Simulation summary

- CrVSe₂Te₂ [P6̄m2, hexagonal], neutral vanadium monovacancy (v_V), 24-atom cell, μ_i = μ_i(pure element): rev-vdW-DF2 (remark: doubtful) defect formation energy 1.45 eV
- ScSbSe₂Te [R3m, rhombohedral]: PBE+D3(BJ) mean electron mass 0.55 electron masses
- CuMnAs [P4/nmm, tetragonal], (100) face, 5.3 Å thick layer: DFT-PBEsol (remark: not the ground state) mean distance to the nearest neighbour 2.431 Å, distance between the film's outermost nuclei 3.906 Å, shortest distance between two atoms 2.406 Å
- TiGe₂ (titanium digermanide), slab model of the (001) surface, ca. 11 Å thick, outermost titanium exchanged for silicon: DFT (LDA) density of states within about 0.2 eV of the Fermi level 0.405 states/eV per atom
- V6Bi3Sb [R3m]: DFT-PBEsol density of states within about 0.4 eV of the Fermi level 0.944 states/eV per atom, energy of mixing from V3Sb2 and V3Bi2 in the R-3m structure 13.31 meV/atom
- Y₂Sc₂InN₅ [I4mm, tetragonal], (110) face, 9.4 Å thick layer: DFT-PBEsol ionization potential 3.47 eV
- TiNbO4 [I-4m2]: DFT-PBE net moment 0.11 μB per atom
- ZnSiN₂ (zinc silicon nitride) [P3m1, trigonal], neutral Zn interstitial (Znᵢ), 36-atom cell, μ_i = μ_i(pure element): SCAN (remark: doubtful: it includes the strain energy of another functional's geometry) defect formation energy 5.14 eV
- Ti₃Nb [I4/mmm, tetragonal], (100) face, 4.0 Å thick layer: DFT-PBE computed band gap 0.00 eV [experiment: bulk Ti3Nb (phase not stated): band gap 0 eV (a metal, no gap)]
- AlTaO4 [I41md], (110) surface, 6.9 Å film: DFT-PBEsol electron affinity 4.61 eV
- D03 trimanganese silicide: DFT-PBE (remark: doubtful) lattice constant a 5.642 Å, density 7.133 g/cm³, mean distance to the nearest neighbour 2.443 Å, shortest distance between two atoms 2.443 Å [experiment: a = 5.728 Å (DO3, powder, X-ray diffraction), density 6.6 g/cm³ (cubic)]
- open-framework silicon (Si24), neutral vacancy (V_Si) (site 2 of 3), 36 atoms/cell: PW91 (remark: doubtful: the moment doesn't fit the electron count, so bands are partly filled on this k-mesh) net spin moment of the cell 0.744 μB, largest spin moment on one atom 0.138 μB
- InGaAl₂N₄ [Cm, monoclinic], (010) face, 6.5 Å thick layer: DFT-PBE electron affinity 4.04 eV
- Hf₃C₂N [Immm, orthorhombic], (001) face, 4.8 Å thick layer: DFT-PBEsol surface energy 4.32 J/m²
- Na₂AgSb [Cmcm, orthorhombic]: revPBE (remark: doubtful: it includes the strain energy of another functional's geometry) energy of formation -0.38 eV per atom
- TaW₂N₃ [R32, rhombohedral]: WC (remark: doubtful: it includes the strain energy of another functional's geometry) energy of mixing from WN and TaN in the P-6m2 structure -7.203 meV/atom